First-principles data

PBEsol run on Ba7O16Ti [Cm, #8], (111) facet (remark: perhaps lowered by a distortion) finished: surface energy = 0.60 J/m2
r2SCAN run on Ta2N3 [P21/m], (10-1) surface (remark: perhaps lowered by a distortion) finished: surface energy = 1.93 J/m2
r2SCAN run on N2O3Zr8 [C2/m, #12], (001) facet finished: surface energy = 1.78 J/m2
r2SCAN run on CPtTi3 [Cmcm, #63], (001) facet finished: surface energy = 2.34 J/m2
r2SCAN run on Bi31NiO32Se16 [P4mm, #99], (102) facet (remark: may be polar) finished: surface energy = 0.47 J/m2
r2SCAN run on Tc2Al [I4/mmm], (110) surface finished: surface energy = 2.59 J/m2
r2SCAN run on AlSe3Y4 [I4/mmm, #139], (100) facet finished: surface energy = 0.65 J/m2
r2SCAN run on Al3CoLu2 [P6_3/mmc, #194], (11-22) facet finished: surface energy = 1.56 J/m2